With r2SCAN meta-GGA, we obtain for Al₄Pd₂YSr [#38] a mean atomic volume of 20.6 Å3/atom.

With r2SCAN+rVV10, we obtain for Sc₃CI₅ [#2] a mean atomic volume of 30.0 Å3/atom.